When monoclinic K2TlPaS4 [#10] is calculated with r2SCAN+rVV10, the nearest neighbours (Pa–S) is 2.55 Å, the nearest neighbours (K–S) is 3.07 Å and the nearest neighbours (Tl–S) is 3.09 Å.

We ran r2SCAN+rVV10 on monoclinic Ba2UTiS6 [#12] and found that its nearest neighbours (Ti–S) is 2.43 Å, its nearest neighbours (U–S) is 2.60 Å and its nearest neighbours (Ba–S) is 3.15 Å.

When orthorhombic TiCuZnGa [#47] is calculated with r²SCAN, the nearest neighbours (Cu–Zn) is 2.68 Å and the nearest neighbours (Ti–Ga) is 2.68 Å.

We ran r2SCAN+U on rhombohedral NiCr3(SO4)6 [#146] and found that its nearest neighbours (S–O) is 1.45 Å, its nearest neighbours (Cr–O) is 1.93 Å and its nearest neighbours (Ni–O) is 2.03 Å.

We ran r²SCAN on BaSnO3 [C2/c] and found that its nearest neighbours (Sn–O) is 1.99 Å and its nearest neighbours (Ba–O) is 2.53 Å.

We ran r²SCAN on cubic YScZnIn [#216] and found that its nearest neighbours (Sc–Zn) is 3.09 Å, its nearest neighbours (Y–In) is 3.09 Å and its nearest neighbours (Y–Zn) is 3.09 Å.

We ran r2SCAN+U+rVV10 on Tl2Cu2MnBr6 [C2/m] and found that its nearest neighbours (Cu–Br) is 2.34 Å, its nearest neighbours (Mn–Br) is 2.66 Å and its nearest neighbours (Tl–Br) is 3.35 Å.

We ran r²SCAN on BaCa2Zn2 [P21/m] and found that its nearest neighbours (Zn–Zn) is 2.54 Å, its nearest neighbours (Ca–Zn) is 3.00 Å and its nearest neighbours (Ba–Zn) is 3.44 Å.

We ran r²SCAN on orthorhombic PdPt4Au2 [#65] and found that its nearest neighbours (Pd–Pt) is 2.76 Å, its nearest neighbours (Au–Au) is 2.78 Å and its nearest neighbours (Pt–Pt) is 2.78 Å.

When trigonal RbDySnCl6 [#149] is calculated with r2SCAN+rVV10, the nearest neighbours (Dy–Cl) is 2.64 Å, the nearest neighbours (Sn–Cl) is 2.83 Å and the nearest neighbours (Rb–Cl) is 3.24 Å.

When TlH2TeBr8 [P-1] is calculated with r2SCAN+rVV10, the nearest neighbours (H–Br) is 1.49 Å, the nearest neighbours (Te–Br) is 2.71 Å and the nearest neighbours (Tl–Br) is 2.94 Å.

When orthorhombic Zr2Au3Al4 [#64] is calculated with r²SCAN, the nearest neighbours (Au–Al) is 2.55 Å and the nearest neighbours (Zr–Al) is 3.02 Å.